1. unsupported (111) nanosheet comprising 6 cationic layers of orthorhombic Pca21-HfO<sub>2</sub>, polar axis c, with 1 × (OH⁻ added on the positive face and H⁺ added on the negative face), doped with 1 Al for Hf and 1 interstitial H per 45 Å² cell, dopants in the outermost cation layer at the polarization's positive face: r2SCAN+rVV10 (remark: not checked against measurements) mean Al ECoN 4.8, ⟨d<sub>bond</sub>⟩ of Al 1.894 Å, ⟨q<sub>Bader</sub>⟩ of Al 2.50 e, minimum Al–H distance 4.42 Å, average change in the vectors between bonded atoms far from any dopant 0.00 Å
2. unsupported (111) nanosheet comprising 6 cationic layers of orthorhombic Pca21-ZrO<sub>2</sub>, P ∥ c, 1 × (OH⁻ at +P, H⁺ at −P), 2 Al_Zr + 1 V_O per 46 Å² cell, dopants in the −P surface cation layer: r2SCAN+rVV10 (remark: not checked against measurements; includes a lasting rearrangement of the host) mean Al ECoN 4.0, ⟨d<sub>bond</sub>⟩ of Al 1.789 Å, ⟨q<sub>Bader</sub>⟩ of Al 2.48 e, Al–Al nearest-neighbour separation 2.98 Å, distance from the O vacancy to the nearest Al atom 2.64 Å, average change in the vectors between bonded atoms far from any dopant 0.01 Å